First-principles data

| Formula | Space group | Functional | Volume [Å³/atom] |
|---|---|---|---|
| Pd6GaSb | P4/mmm | DFT (r2SCAN) | 15.4 |
| KTl2Sn2Br7 | Imm2 | r2SCAN+rVV10 | 37.5 |
| TbVB4 | Pbam | DFT (r2SCAN) | 10.1 |
| NiTi2S4 | Fd-3m | DFT (r2SCAN) | 17.1 |